Computed values

We ran BEEF-vdW on La2O2Te (lanthanum oxytelluride) (I4/mmm) and found that its enthalpy of formation is -3.04 eV/atom. We ran HSE06 with independent particles, at long wavelengths on 3C-carborundum (wavelength: 589) and found that its long-wavelength refractive index (HSE06-IPA) is 2.44 and its static-limit birefringence Δn(0) at the HSE06 independent-particle level is 0.000. Measurements on SiC (F-43m) find a refractive index of 2.65 (cubic, at 589 nm). Measurements on SiC (phase not stated) find a size of the birefringence of 0.043 (visible).